DFT results

alpha-Al$_2$O$_3$, pair made of Cl substituting for O and N substituting for O, charge +1, spin 1/2, about C1 symmetry, nucleus: Al with 4 O at 1.75 to 2.13 Å, 1 N at 2.02 Å and 1 Cl at 2.15 Å, 2.02 Å from the atom with the most spin by HSE06 (remark: the isotropic part lacks core polarization) -> ²⁷Al isotropic hyperfine coupling constant 1.77 MHz, ²⁷Al dipolar hyperfine coupling b (A$_∥$ = a$_{iso}$ + 2b) 2.89 MHz
wurtzite AlN (P6$_3$mc, hexagonal), pair made of O substituting for N and Y substituting for Al, charge 0, spin 1/2, about C1 symmetry, nucleus: Al with 4 N at 1.85 to 1.90 Å, 5.37 Å from the atom with the most spin by PBEsol on HSE06 geometries (remark: this charge is never the stable one; the isotropic part lacks core polarization) -> ²⁷Al isotropic hyperfine coupling constant 17.6 MHz, ²⁷Al dipolar hyperfine coupling b (A$_∥$ = a$_{iso}$ + 2b) 0.55 MHz